Simulation summary

[r2SCAN+rVV10] supported Ta3 cluster on low-cristobalite SiO2(101) covered with OSiMe3 at 2.4 groups/nm² and OH at 2.4 groups/nm², minimum-energy configuration found, non-reacted with the surface (remark: this method missed its lab check; an atom lies within the surface; may include a change of the surface itself; rests on an intact structure that is metastable against reacting with the surface): energy to remove one atom from the cluster as an isolated adatom = 4.73 eV
[PBEsol] rhodium cluster (n = 5) on a bare IrO2(110) substrate, minimum-energy configuration found, non-reacted with the surface (remark: the same calculation in r2SCAN+rVV10 missed its lab check; may include a change of the surface itself; the thin slab distorts): energy to remove one atom from the cluster as an isolated adatom = 1.69 eV
[r2SCAN+rVV10] antimony cluster (n = 6) on a bare TaN(100) substrate in the distorted cubic phase, minimum-energy configuration found, non-reacted with the surface (remark: this method missed its lab check; a larger cell may hold a lower, longer shape; the slab's magnetism may be an artefact; a soft, vacancy-free slab, unlike the real crystal): energy to remove one atom from the cluster as an isolated adatom = 0.72 eV
[rev-vdW-DF2] manganese cluster (n = 5) on a bare GaAs(110) substrate, minimum-energy configuration found, non-reacted with the surface (remark: the same calculation in r2SCAN+rVV10 missed its lab check; an atom lies within the surface; may include a change of the surface itself; includes a change of depth between the clusters; a larger cell may hold a lower, longer shape; rests on an intact structure that is metastable against reacting with the surface; the flat form isn't level): energy to remove one atom from the cluster as an isolated adatom = -0.27 eV
[RPBE] a 5-atom Sb cluster on W(110), with half a layer of O in threefold hollows (2×1), lowest form found, unreacted with the surface (remark: the same calculation in r2SCAN+rVV10 missed its lab check; a larger cell may hold a lower, longer shape; the flat form isn't level): energy to remove one atom from the cluster as an isolated adatom = -0.20 eV
[PBEsol] a 5-atom Mn cluster on bare wurtzite ZnO(10-10), lowest form found, unreacted with the surface (remark: the same calculation in r2SCAN+rVV10 missed its lab check; the intact adatom is only metastable; rests on an intact structure that is metastable against reacting with the surface; the flat form isn't level): energy to remove one atom from the cluster as an isolated adatom = 0.53 eV
[PBEsol] monolayer MoSe2 with an adsorbed Ta_6 cluster, minimum-energy configuration found, non-reacted with the surface (remark: the same calculation in r2SCAN+rVV10 missed its lab check; a larger cell may hold a lower, longer shape; rests on an intact structure that is metastable against reacting with the surface): energy to remove one atom from the cluster as an isolated adatom = 4.95 eV